Mn2Ir (space group Pnma) by r2SCAN meta-GGA → formation energy per atom -0.41 eV/atom